Q: What does SevenNet-0 (machine-learned potential) give for gold in Fm-3m, no. 225?
A: The Hill shear modulus is 7.97 GPa, the E_Hill is 23.46 GPa, the elastic modulus C11 is 143.6 GPa, the elastic modulus C12 is 130.4 GPa, the elastic modulus C44 is 9.01 GPa and the polycrystalline Poisson's ratio ν (Hill average) is 0.471.
In experiments on it, the shear modulus is 28.5 GPa (polycrystal, hard-drawn), the Young's modulus is 78.5 GPa (fcc, hard-drawn metal), the C11 is 190 GPa, the C12 is 163.1 GPa (fcc, 298 K), the C44 is 42 GPa (fcc, 298 K) and the Poisson's ratio is 0.412 (from Voigt-averaged single-crystal constants).